| compound | symmetry | system | method | remark | result |
|---|---|---|---|---|---|
| Mg4Zn4S7Se | P3m1 | +3% biaxial strain in the (10-10) plane | r2SCAN | - | strain-induced change in total energy 12.98 meV/atom; mean biaxial stress (tension positive) 3.233 GPa |
| InCu5Sn2 | Pmm2 | - | mBEEF | - | electronic DOS in a window of about ±0.2 eV centered on the Fermi energy 0.283 states/eV per atom |
| PbInAsSe | R3m | - | LDA | doubtful: the gap is so narrow that the bands may be inverted | directionally averaged hole effective mass (harmonic mean) 0.474 m₀ |
| Mg2Zn3S2Te3 | R3m | - | HSE06 | - | calculated minimum vertical band gap 1.627 eV |
| Hf3Zr2TiAg6 | Cmm2 | - | HSE06 | - | electronic DOS in a window of about ±0.4 eV centered on the Fermi energy 0.441 states/eV per atom |
| Zn2HfSe4 | I-42m | - | MS1 | - | mean atomic volume 26.4 Å3/atom |
| Ag2Cd2InGa | Pm | +3.6% biaxial strain in the (001) plane | PET-OMAD-S (machine-learned potential) | - | mean atomic volume 20.0 Å3/atom |
| hexagonal La2O2S | - | - | HSE06 | - | calculated band gap 4.09 eV |
| C7H5Br2NO2 | P-1 | +1% uniaxial strain along [010] | r2SCAN+D3(BJ) | - | longest Br bond length in the first coordination shell 1.898 Å; mean ε_trans -0.239 % |
| HfNb2NiSi4 | Pm | - | WC | doubtful: it includes the strain energy of another functional's geometry | ΔH_f -0.54 eV per atom |
| Pt2In | P63/mmc | - | HSE06 | - | electronic DOS in a window of about ±0.2 eV centered on the Fermi energy 0.201 states/eV per atom |
| K2Cu | P6/mmm | - | rMS-RPBEl | - | ΔH_f 0.58 eV per atom |